Cu3NiO5 (P-1) by r²SCAN+U → mass density 5.70 g/cm^3
ordered PdSe0.5S0.5 (Cccm, orthorhombic) by r²SCAN+rVV10 → mass density 7.28 g/cm^3, formation energy with respect to competing phases 10 meV atom⁻¹, cohesive energy (E_coh) 4.08 eV/atom
Ca2Ag(PO4)2 (P-1) by r²SCAN → mass density 3.60 g/cm^3, formation energy with respect to competing phases 26 meV atom⁻¹, cohesive energy (E_coh) 5.36 eV/atom
Na7VO6 (Pna21, orthorhombic) by r²SCAN → mass density 2.60 g/cm^3, formation energy with respect to competing phases 50 meV atom⁻¹, cohesive energy (E_coh) 3.96 eV/atom
AuSbO (P21/m) by r²SCAN+rVV10 → mass density 9.73 g/cm^3, formation energy with respect to competing phases 49 meV atom⁻¹, cohesive energy (E_coh) 3.92 eV/atom, total DOS at the Fermi energy 0.16 per eV per atom
Na2Ti2NbTe5 (Pmm2, orthorhombic) by r²SCAN → mass density 5.66 g/cm^3, formation energy with respect to competing phases 52 meV atom⁻¹, cohesive energy (E_coh) 3.77 eV/atom, total DOS at the Fermi energy 0.22 per eV per atom
Na7LiCd4SnGe3S16 (P1, triclinic) by r²SCAN+rVV10 → mass density 3.09 g/cm^3, formation energy with respect to competing phases 27 meV atom⁻¹, cohesive energy (E_coh) 3.42 eV/atom
La4Cr4O11 (P2/c, monoclinic) by r²SCAN+U → mass density 6.67 g/cm^3, formation energy with respect to competing phases 54 meV atom⁻¹
Li3Sr2CaBi3 (P63/mcm, hexagonal) by r²SCAN+rVV10 → mass density 5.68 g/cm^3, formation energy with respect to competing phases 25 meV atom⁻¹, cohesive energy (E_coh) 3.04 eV/atom
In2RuO5 (P-1) by r²SCAN → mass density 6.85 g/cm^3, formation energy with respect to competing phases 138 meV atom⁻¹, cohesive energy (E_coh) 4.63 eV/atom
BiCu3SnS4 (Pm, monoclinic) by r²SCAN+rVV10 → mass density 5.76 g/cm^3, formation energy with respect to competing phases 65 meV atom⁻¹, cohesive energy (E_coh) 3.74 eV/atom, total DOS at the Fermi energy 0.35 per eV per atom
K2Ag4S3 (C2/m, monoclinic) by r²SCAN+rVV10 → mass density 5.01 g/cm^3, formation energy with respect to competing phases -16 meV atom⁻¹, cohesive energy (E_coh) 3.24 eV/atom
Mg4BAsSe4 (Cmc21), no spin by r²SCAN+rVV10 → mass density 4.31 g/cm^3, cohesive energy (E_coh) 3.84 eV/atom
FeAuSe2 (Ibam, orthorhombic) by r²SCAN+rVV10 → mass density 7.54 g/cm^3, cohesive energy (E_coh) 3.77 eV/atom, total DOS at the Fermi energy 0.054 per eV per atom
Y2CoNi9 (Cmmm) by r²SCAN → mass density 7.95 g/cm^3, formation energy with respect to competing phases 12 meV atom⁻¹, cohesive energy (E_coh) 4.84 eV/atom, total DOS at the Fermi energy 0.75 per eV per atom
Ca2SnS4 (Fdd2, orthorhombic) by r²SCAN+rVV10 → mass density 3.34 g/cm^3, formation energy with respect to competing phases 256 meV atom⁻¹, cohesive energy (E_coh) 4.27 eV/atom [lab value: Ca2SnS4 (orthorhombic, Pnma): density = 2.9256 g/cm³ (calculated from X-ray cell)]
LiFeRh4Ga6 (C2/m) by r²SCAN → mass density 9.20 g/cm^3, formation energy with respect to competing phases 53 meV atom⁻¹, cohesive energy (E_coh) 4.29 eV/atom, total DOS at the Fermi energy 0.25 per eV per atom
LiBrF4 (P4/nmm) by r²SCAN+rVV10 → mass density 2.95 g/cm^3, formation energy with respect to competing phases 57 meV atom⁻¹, cohesive energy (E_coh) 2.78 eV/atom
Au2SbO3 (Pmmm, orthorhombic) by r²SCAN+rVV10 → mass density 10.62 g/cm^3, formation energy with respect to competing phases 296 meV atom⁻¹, cohesive energy (E_coh) 3.76 eV/atom, total DOS at the Fermi energy 0.16 per eV per atom
CuPdTe3 (R-3m) by r²SCAN+rVV10 → mass density 7.69 g/cm^3, formation energy with respect to competing phases 3 meV atom⁻¹, cohesive energy (E_coh) 3.45 eV/atom, total DOS at the Fermi energy 0.46 per eV per atom
Ru2P2S (P21/c) by r²SCAN+rVV10 → mass density 6.81 g/cm^3, formation energy with respect to competing phases 125 meV atom⁻¹, cohesive energy (E_coh) 5.32 eV/atom, total DOS at the Fermi energy 0.19 per eV per atom
Si3S4 (P6222) by r²SCAN+rVV10 → mass density 1.37 g/cm^3, formation energy with respect to competing phases 131 meV atom⁻¹, cohesive energy (E_coh) 4.34 eV/atom
Bi2WO7 (C2, monoclinic) by r²SCAN+rVV10 → mass density 8.44 g/cm^3, formation energy with respect to competing phases 47 meV atom⁻¹, cohesive energy (E_coh) 5.01 eV/atom
Al3O4 (C2/m, monoclinic) by r²SCAN → mass density 3.47 g/cm^3, formation energy with respect to competing phases 76 meV atom⁻¹, cohesive energy (E_coh) 6.24 eV/atom, total DOS at the Fermi energy 0.02 per eV per atom
ZrTa2C2 (Cm, monoclinic) by r²SCAN → mass density 11.59 g/cm^3, formation energy with respect to competing phases 109 meV atom⁻¹, cohesive energy (E_coh) 8.08 eV/atom, total DOS at the Fermi energy 0.32 per eV per atom
SrAgGeNbO6 (R3) by r²SCAN → mass density 6.55 g/cm^3, formation energy with respect to competing phases 64 meV atom⁻¹, cohesive energy (E_coh) 5.48 eV/atom
Li2Ti3VN6 (C2/m, monoclinic) by GGA-PBEsol → mass density 4.58 g/cm^3, total DOS at the Fermi energy 0.21 per eV per atom
Mo3Ge2 (P4132, cubic) by r²SCAN → mass density 9.37 g/cm^3, formation energy with respect to competing phases 465 meV atom⁻¹, cohesive energy (E_coh) 4.62 eV/atom, total DOS at the Fermi energy 1.01 per eV per atom
NiRh2Sb3 (P-6m2, hexagonal) by r²SCAN+rVV10 → mass density 8.61 g/cm^3, formation energy with respect to competing phases 224 meV atom⁻¹, cohesive energy (E_coh) 4.38 eV/atom, total DOS at the Fermi energy 0.42 per eV per atom
LiPd2Al (I4/mmm) by r²SCAN → mass density 7.65 g/cm^3, formation energy with respect to competing phases -42 meV atom⁻¹, cohesive energy (E_coh) 4.15 eV/atom, total DOS at the Fermi energy 0.27 per eV per atom
ScGeO2(BO3) (P-1, triclinic) by r²SCAN → mass density 3.74 g/cm^3, formation energy with respect to competing phases 78 meV atom⁻¹, cohesive energy (E_coh) 6.19 eV/atom
Ga3AlO3 (P-3, trigonal) by r²SCAN → mass density 5.11 g/cm^3, formation energy with respect to competing phases 364 meV atom⁻¹, cohesive energy (E_coh) 4.52 eV/atom, total DOS at the Fermi energy 0.11 per eV per atom